r2SCAN+rVV10 gives w-AlN:Y with Y at 16.7% of cation sites ((0001) film, +2% biaxial strain, Al40Y8N48 SQS cell, homogeneous polarization switching via the h-BN-like structure) a transition-state volume per cation of 21.25 Å^3, a c/a (TS) of 1.380 and a calculated bandgap energy (at the transition state) of 2.47 eV. HSE06 on r2SCAN geometries predicts that an O atom (neighbours Ga at 1.94 Å (which has 5 O), Zn at 2.00 Å (4 O), Zn at 2.00 Å (4 O), Ga at 2.05 Å (4 O); 2.39 Å from the defect) at interstitial H (charge -1; as H on metal; nearest metals Ga at 1.7 Å, Zn at 1.9 Å, Ga at 2.4 Å, Ga at 2.6 Å and Ga at 3.2 Å) in InGaZnO4 (amorphous, quench rate = 3 K/ps) (remark: such values missed their lab check; a learned potential made the glass; usually not the lowest form at this charge) has a ¹⁷O C_Q of 2.10 MHz and an electric-field-gradient (EFG) asymmetry η of 0.81. HSE06 ΔSCF on r2SCAN+rVV10 geometries gives a Hf atom (in Cl2Hf; bonded to 2 Cl, and to 2 O of the surface) of the adsorbed product of the step O-H* + O-HfCl3* → (O)2HfCl2* + HCl (earlier: HfCl4 binds at O-H and loses Cl as HCl) on hydroxylated monoclinic HfO2(-111), with 2.3 terminal OH and 2.3 bridging OH per nm² (coverage 0.76 per nm²) (remark: its lab check passed, but had no case like this; the product may have lower forms; less sure for a transition metal in a compound) a Hf 4f7/2 CLS relative to the substrate component of 0.45 eV. r2SCAN+rVV10 gives the etch step (*N)2(*NH)Si(OH) + HF(g) → (*N)2(*NH)SiF + H2O(g) (HF replacing OH, with a neighbouring group of the surface as the proton's relay) on β-Si3N4(0001) with surface group densities of 6.0 nm⁻² for OH and 6.0 nm⁻² for NH (1.50 nm² slab model) (remark: the surface is metastable, as it has a lower form) a Si–F distance of the newly created bond at the product geometry of 1.60 Å and a N–H distance of the newly created bond at the product geometry of 1.02 Å.